DFT results

* gaseous GaH3(NHMe2), name: (dimethylamine)trihydridogallium: B2GP-PLYP-D3(BJ)//ωB97X-D3(BJ) (remark: not checked against measurements; the ion is at best metastable) anion vertical detachment energy (anion consists of loosely bound fragments) 1.11 eV